Calculated properties

titanium dichloride oxide (TiOCl₂) (space group #71) by an independent-particle absorption spectrum (r²SCAN+D4, shifted to HSE06's gap) (remark: by direct transitions alone, 0.24 eV above the indirect gap) -> threshold energy hν for an absorption coefficient of 1 per micron 3.19 eV
NaCaPt₂P₂ (space group #187) by r²SCAN+rVV10 -> width of the hyperbolic energy window 1.18 eV, chroma in the L*a*b* color space 2, perceptual lightness L* 80, CIELAB a* -2, yellowness (b*) 1, lowest plasma energy E_p over electric-field directions 2.86 eV
YbGa₃ (space group #221) by phonons alone in r²SCAN, at 300 K -> r2SCAN electron mean free path at room temperature 11.3 nm
K₆MgO₄ (space group #186) by AMSET (r²SCAN's bands fitted to HSE06's, with spin-orbit coupling) -> μ_h (p = 10¹⁹ cm⁻³, 300 K, AMSET) 2 cm²/Vs, polar optical phonon scattering rate of holes in the pure crystal at room temperature 310.7 per ps, POP share of the total hole scattering rate at room temperature (pure crystal) 97 %
D03 YMg₃ (space group #225) by DFT-r2SCAN -> E_form -0.10 eV per atom
SiIBr (space group #62) by r²SCAN+D4 -> mean atomic volume 34.9 A^3/atom
Cd₂SBr₂ (space group #166) by HSE06+D3 -> E_form -0.87 eV per atom
β-BaCu₂S₂ by r²SCAN+rVV10 -> hole effective mass in the heaviest direction 3.52 m_0, energy separation to the next band at the valence band maximum 0.00 eV, smallest splitting between the lowest and next conduction bands near the conduction band minimum 1.31 eV, minimum splitting between the top two valence bands near the VBM 0.00 eV, magnitude of the exchange splitting of the conduction band edge 0.00 eV, depth of the highest opposite-spin valence state below the valence band maximum 0.00 eV
ScSiO2(PO4) (space group P1) by PBE0 -> E_form -2.90 eV per atom
SrCaO2 (space group I41/amd) by DFT-r2SCAN -> conduction-band effective mass 0.56 m_0
Y2PdCd (space group Fm-3m) by DFT-PBEsol -> calculated electronic band gap 0.00 eV
ThTe (space group P63/mmc) by r²SCAN+rVV10 -> formation energy with respect to competing phases 28 meV per atom, electronic density of states at the Fermi level N(E_F) 0.61 per eV per atom